Calculated properties

* GaInAsSb (space group R3m), +4.5% uniaxial strain along [0001]: SevenNet-0 (machine-learned potential) strain-induced change in total energy 10.16 meV per atom, longitudinal stress in uniaxial tension (+) or compression (−) 2.444 GPa
* ScTlSe2 (space group No. 166), -1.2% strain applied along the [0001] axis: PET-OMat-S (machine-learned potential) strain-induced change in total energy 0.787 meV per atom, longitudinal stress in uniaxial tension (+) or compression (−) -0.772 GPa
* cubic perovskite CsHgF3, +2% (001) biaxial strain: PET-MAD-S 1.6 (machine-learned potential) strain-induced change in total energy 4.286 meV per atom, half-trace of the in-plane stress tensor (compression negative) 1.736 GPa
* ZrPtS4 (space group P2/m), -2% biaxial strain in the (100) plane: PET-MAD-S 1.6+D3(BJ) (machine-learned potential) strain-induced change in total energy 7.058 meV per atom, half-trace of the in-plane stress tensor (compression negative) -2.812 GPa
* InScN2 (space group P3m1), -1% biaxial strain in the (0001) plane: PET-MAD-S 1.6 (machine-learned potential) strain-induced change in total energy 1.761 meV per atom, half-trace of the in-plane stress tensor (compression negative) -1.935 GPa
* YTaAg3Ga3 (space group No. 115), +1.5% (110) biaxial strain: PET-OMAD-S (machine-learned potential) strain-induced change in total energy 3.975 meV per atom, half-trace of the in-plane stress tensor (compression negative) 2.330 GPa
* ScGaO3 (space group No. 194), -1.2% (11-20) biaxial strain: DFT-r2SCAN strain-induced change in total energy 3.014 meV per atom, half-trace of the in-plane stress tensor (compression negative) -3.659 GPa
* Ga2Al2NP3 (space group No. 6), +3% shear, axes [010] and [001]: DFT-PBE strain-induced change in total energy 2.380 meV per atom, shear stress 1.418 GPa